MS2 predicts that MoBr4 (space group C2/m) has a largest single-site spin moment (m_max) of 0.895 Bohr magnetons.

HSE06 gives neutral V_Zn in orthorhombic zinc gallium oxide (space group Imma, orthorhombic) (28 atoms per supercell) (remark: doubtful: the run may have ended in a false, metastable or unconverged electronic or spin state) a calculated largest energy gap near the Fermi level of 2.055 eV, a calculated occupied-unoccupied gap of 0.000 eV and a largest single-site spin moment (m_max) of 0.333 Bohr magnetons.

In experiments on MnAlGe (P4/nmm), the ordered moment is 1.7 μB (Cu2Sb type, for Mn, M(I) site). r2SCAN predicts that Cu2Sb-type manganese aluminum germanide (space group P4/nmm, tetragonal) has an electronic DOS in a window of about ±0.4 eV centered on the Fermi energy of 0.357 states/eV per atom, a spin polarization around the Fermi energy of 25.97 % and a largest single-site spin moment (m_max) of 2.373 Bohr magnetons.

LDA gives neutral Cuᵢ in trigonal In₃As₂Sb (space group P3̄m1, trigonal) (24-atom cell, chemical potentials of the pure elements) a defect formation enthalpy ΔHf of 0.03 eV.